Calculated properties

| compound | space group | case | method | remark | ideal biaxial strength (first maximum of the true stress) [GPa] | nominal equibiaxial strain at the stress maximum [%] |
|---|---|---|---|---|---|---|
| scandium trialuminide | No. 221 | L1_2 structure, equibiaxial tension in the (100) plane with equal in-plane strains, free along the normal | RPBE | not checked against measurements; in r2SCAN an instability sets in before the peak | 10.2 | 10 |